Fe2Pd3Ni in C2/m, No. 12, (100) face, 7.9 Å thick film by PBEsol => density of states within about 0.2 eV of the Fermi level 0.816 states/eV per atom, spin polarisation near the Fermi level -61.41 %, largest spin moment on one atom 3.276 μB
TaPt in P4/nmm, (110) surface, 9.4 Å film by HSE06 => density of states within about 0.2 eV of the Fermi level 0.614 states/eV per atom
Sc2CrC2 in C2/m by HSE03 => density of states within about 0.2 eV of the Fermi level 0.515 states/eV per atom
WZnAl2 in I-4m2, No. 119, (100) face, 5.5 Å thick film by r2SCAN => density of states within about 0.2 eV of the Fermi level 0.752 states/eV per atom
MnP-type IrSi in Pnma, No. 62 by vdW-DF-cx => density of states within about 0.2 eV of the Fermi level 0.442 states/eV per atom
NiFe in P4/nmm, No. 129, (100) face, 7.3 Å thick film by vdW-DF-cx => density of states within about 0.2 eV of the Fermi level 1.126 states/eV per atom, spin polarisation near the Fermi level -62.35 %, largest spin moment on one atom 2.941 μB
Ta2Pd in Fmmm, No. 69, (001) face, 12.8 Å thick film by r²SCAN+SOC => density of states within about 0.2 eV of the Fermi level 0.948 states/eV per atom
ZrRu2Si2, (100) thin film, thickness: approx. 8 Å, indexing: ordered cell, substitution: Co for outermost Ru by HSE06 => density of states within about 0.2 eV of the Fermi level 0.336 states/eV per atom
SnSb3Te6 in Cm, No. 8, 2D slab, 1L by LDA => density of states within about 0.2 eV of the Fermi level 0.391 states/eV per atom
C40 VSi2, (11-20) face, 7.5 Å thick film by PBEsol => density of states within about 0.2 eV of the Fermi level 0.718 states/eV per atom
La2SnSe5 in Pbam, No. 55, (100) face, 12.1 Å thick film by LDA => density of states within about 0.2 eV of the Fermi level 0.128 states/eV per atom
BaPd2InGe in P4/nmm, No. 129, (100) face, 4.5 Å thick film by r2SCAN => density of states within about 0.2 eV of the Fermi level 0.423 states/eV per atom